Calculated properties

Q: What does vdW-DF-C09 give for Ag2MnF6 (C2/m, monoclinic) (remark: doubtful)?
A: The mean electron mass is 1.69 m_e.

Experimentally, MoSe2 (2H, P63/mmc) at ambient pressure has a density of 6.9 g/cm³.
Task: estimate the r²SCAN+rVV10 result for molybdenum(IV) selenide (C2/m, monoclinic) (external pressure of 2 GPa).
Answer: lattice constant a 13.44 Å, lattice constant b 3.286 Å, lattice constant c 5.921 Å, density 7.010 g/cm³, mean distance to the nearest neighbour 2.528 Å and shortest distance from Se to its first shell of neighbours 2.496 Å

Q: What does optB88-vdW give for Zr4N5 (C2/m, monoclinic)?
A: The density of states within about 0.2 eV of the Fermi level is 0.215 states/eV per atom.

Task: estimate the r2SCAN result for Ba2CuPd3Zn4 (C222, orthorhombic).
Answer: density of states within about 0.2 eV of the Fermi level 0.434 states/eV per atom

Task: estimate the HSE06 result for V6MnCo (Cmmm, orthorhombic) (external pressure of 7.5 GPa).
Answer: volume 11.7 Å³/atom

Task: estimate the HSE06 result for Tl2NbO3F (I4mm, tetragonal).
Answer: theoretical smallest direct gap 3.746 eV and hole mass (harmonic mean over directions) 0.833 m_e

Task: estimate the GAM result for Fe4Pt3Ni (Pmmm, orthorhombic).
Answer: density of states within about 0.2 eV of the Fermi level 0.724 states/eV per atom, spin polarisation near the Fermi level -64.79 % and largest spin moment on one atom 3.184 μB

Task: estimate the r²SCAN+D3(BJ) result for gamma-indium(II) selenide (uniaxial [1-100] strain of +2%).
Answer: energy relative to the unstrained cell 2.142 meV/atom and uniaxial stress, positive in tension 1.186 GPa

Q: What does HSE06 give for C14H18Br2At2N2 (P-1)?
A: The theoretical smallest direct gap is 3.550 eV.

Q: What does HSE06 give for Ta3W2CN4 (P3m1)?
A: The volume is 10.5 Å³/atom.

Q: What does PBEsol give for Sr2ScNbO6 (C2/m, monoclinic)?
A: The theoretical band gap is 3.00 eV.

Task: estimate the r2SCAN result for Cr4ZnGa (P4/nmm, tetragonal) (remark: not the ground state; doubtful: the cells may be in different spin or electronic states, so their differences needn't come from the stated change).
Answer: density 7.378 g/cm³, mean distance to the nearest neighbour 2.497 Å, lattice constant a 3.001 Å, lattice constant c 17.14 Å and mean distance from the Zn site to its 14 nearest neighbours 2.754 Å

Task: estimate the WC result for WRu6 (C2/m) (on the lattice of WMo6).
Answer: theoretical band gap 0.00 eV

Q: What does PBEsol+SOC give for yttrium(III) bromide (P63/m, hexagonal) (lattice fixed to that of CeBr3)?
A: The hole mass (harmonic mean over directions) is 0.879 m_e.

Q: What does rVV10 give for Ti3Se2Te4 (P-3m1, trigonal)?
A: The energy of formation is -0.78 eV/atom.

Task: estimate the HSE06 result for BaSrTl2I6 (R3, rhombohedral) (uniaxial [0001] strain of +4.5%, laterally clamped).
Answer: onset of strong absorption (10 per μm) 4.562 eV, reflectance at 589 nm 10.72 %, refractive index at 589 nm 1.973, extinction coefficient at 589 nm 0.000, refractive index at 193 nm 1.611 and extinction coefficient at 193 nm 1.480